Simulation summary

[rev-vdW-DF2] tetragonal Hf₂Pt₉Ga (space group P4/mmm), Vac_Pt⁰ (site 1 of 4), 24-atom cell, μ_i = μ_i(pure element) (remark: doubtful: it includes the strain energy of another functional's geometry): formation energy = 1.45 eV
[r²SCAN+D3(BJ)] rhombohedral MoV₄SSe₉ (space group R3m), Va_V⁰ (site 4 of 4), 45-atom cell, μ_i = μ_i(pure element) (remark: doubtful: it includes the strain energy of another functional's geometry): formation energy = 5.01 eV
[r²SCAN+D3(BJ)] trigonal Ga₄Al₄TeSe₇ (space group P3m1), Vac_Ga⁰ (site 4 of 4), 48-atom cell, μ_i = μ_i(pure element): formation energy = 1.60 eV
[DFT-HSE06] orthorhombic Mn₆Co₅Ni (space group Immm), Vac_Mn⁰ (next to 6 Co and 2 Ni), 24-atom cell, μ_i = μ_i(pure element) (remark: doubtful: it includes the strain energy of another functional's geometry): formation energy = -0.61 eV
[MACE-MPA-0 (machine-learned potential)] tetragonal Ir₂Rh₉Pt (space group P4/mmm), Hᵢ⁰, 48-atom cell, μ_i = μ_i(pure element): formation energy = 0.10 eV
[rVV10] trigonal Nb₂Pt₃S₆Se₄ (space group P3m1), Vac_S⁰ (site 3 of 6), 45-atom cell, μ_i = μ_i(pure element): formation energy = 1.87 eV
[PET-OMat-S+D3(BJ) (machine-learned potential)] trigonal WMo₂S₃Se₃ (space group P3m1), Vac_Se⁰ (site 2 of 3), 36-atom cell, μ_i = μ_i(pure element): formation energy = 3.05 eV
[r²SCAN-L] In7N6As (space group P1), neutral In vacancy (site 5 of 7), 28-atom cell, from the pure elements (remark: doubtful: it includes the strain energy of another functional's geometry): formation energy = 2.77 eV
[r²SCAN+D3(BJ)-ATM] triclinic HfZr₃S₆Se₂ (space group P1), Vac_S⁰ (site 3 of 6), 24-atom cell, μ_i = μ_i(pure element) (remark: doubtful: it includes the strain energy of another functional's geometry): formation energy = 4.34 eV
[MACE-MPA-0 (machine-learned potential)] tetragonal HfTiMnRh (space group P4mm), Vac_Hf⁰, 32-atom cell, μ_i = μ_i(pure element): formation energy = 3.12 eV
[DFT-PBEsol] CaAuAl (space group Pnma), neutral Au-on-Ca antisite, 24-atom cell, from the pure elements: formation energy = 1.38 eV
[DFT (LDA)] PdAu2Cu4Sn5 (space group P3m1), neutral Pd-on-Sn antisite (site 5 of 5), 36-atom cell, from the pure elements (remark: doubtful: it includes the strain energy of another functional's geometry): formation energy = 0.64 eV
[PET-OMat-S (machine-learned potential)] tetragonal TiS₂ (space group I4/m), Vac_S⁰ (site 1 of 2), supercell size: 36 atoms, chemical potential limit: Ti-rich: formation energy = -0.71 eV
[DFT-HSE06] VTaO4 (space group I41md), neutral O vacancy (next to 2 Ta and 1 V), 36-atom cell, from the pure elements (remark: doubtful: it includes the strain energy of another functional's geometry): formation energy = 6.56 eV
[DFT-r2SCAN] orthorhombic Ga₃Al₂As₃Sb₂ (space group Imm2), Vac_As⁰ (next to 4 Al), 30-atom cell, μ_i = μ_i(pure element): formation energy = 4.30 eV
[DFT-HSE06] ThIr2Ge2 (space group P4/nmm), neutral Th vacancy, 40-atom cell, from the pure elements (remark: doubtful: it includes the strain energy of another functional's geometry): formation energy = 5.28 eV
[DFT-PBEsol] tetragonal Nb₂Pt₉Au (space group P4/mmm), Vac_Nb⁰, 24-atom cell, μ_i = μ_i(pure element): formation energy = 3.71 eV
[optB88-vdW] tetragonal Mg₄AlSn (space group P4/mmm), Hᵢ⁰, 24-atom cell, μ_i = μ_i(pure element) (remark: doubtful: it includes the strain energy of another functional's geometry): formation energy = -0.08 eV
[r²SCAN+rVV10] V2WMoTe8 (space group P3m1), neutral V vacancy (site 1 of 2), 48-atom cell, from the pure elements (remark: doubtful): formation energy = 2.83 eV
[PET-OMat-S (machine-learned potential)] hexagonal Lu₅Tl₃ (space group P6₃/mcm), Tl_Lu⁰ (8-fold site), supercell size: 32 atoms, chemical potential limit: Tl-rich: formation energy = 0.37 eV
[DFT-PBEsol] hexagonal BaNi₂Si (space group P6₃/mmc), Vac_Si⁰, 32-atom cell, μ_i = μ_i(pure element): formation energy = 3.56 eV
[SevenNet-l3i5 (machine-learned potential)] orthorhombic Mn₂PtNi₉ (space group Cmmm), Cᵢ⁰, 24-atom cell, μ_i = μ_i(pure element): formation energy = 0.55 eV
[PET-OMat-S (machine-learned potential)] Mg2Cd3S5 (space group R3m), neutral Mg vacancy (site 1 of 2), 30-atom cell, from the pure elements: formation energy = 5.56 eV
[r²SCAN+rVV10] monoclinic In₃Al₂P₄Sb (space group Cm), Vac_In⁰ (site 3 of 3), 30-atom cell, μ_i = μ_i(pure element): formation energy = 4.36 eV